First-principles data

We ran rev-vdW-DF2 on monoclinic TeAsI in P2_1/m (+2.4% biaxial strain in the (100) plane, other dimensions held) (remark: doubtful) and found that its electron effective mass is 0.19 m_e.
We ran hybrid DFT (HSE06) on rock-salt CdTe and found that its density of states within about 0.2 eV of the Fermi level is 0.323 states/eV per atom and its mean Fermi velocity is 5.199 10⁵ m/s.
When SrSe2 in Pnma is calculated with DFT (r2SCAN), the volume is 29.6 Å³/atom.
When Li2CdSiTe4 in P1 is calculated with DFT (PBEsol), the hole mass (harmonic mean over directions) is 0.455 m_e.
When Zr2GeC MAX phase is calculated with MS-PBEl (remark: doubtful: it includes the strain energy of another functional's geometry), the formation energy is -0.89 eV/atom.
When tetragonal MnRb3Cl5 in I4/mcm (on the lattice of Cs3MnCl5) is calculated with r2SCAN+rVV10, the magnetic moment is 0.56 μB/atom.
We ran DFT (PBEsol) on orthorhombic GaInYN3 in Imm2 (remark: doubtful) and found that its hole mass (harmonic mean over directions) is 0.710 m_e.
We ran DFT (r2SCAN) on tetragonal CuFeAg2Sb2O8 in P-4 and found that its lowest optical phonon at the zone centre (negative if imaginary) is 34.31 cm⁻¹.
When tetragonal Cu2GeP2 in I-42d is calculated with DFT (r2SCAN), the lattice constant a is 6.435 Å, the lattice constant c is 7.894 Å, the density is 5.316 g/cm³ and the mean distance to the nearest neighbour is 2.289 Å.
We ran hybrid DFT (HSE06) on Sr2ZrPdO6 in Fm-3m and found that its theoretical band gap is 3.17 eV.
We ran MGGAC on trigonal CuCa2BaSi2O8 in P-3m1 and found that its density of states within about 0.4 eV of the Fermi level is 0.184 states/eV per atom, its spin polarisation near the Fermi level is -100 % and its largest spin moment on one atom is 0.769 μB.
We ran MVS on hexagonal PuNaCO5 in P6_3/mmc (+3.6% biaxial strain in the (11-20) plane) and found that its largest spin moment on one atom is 3.271 μB.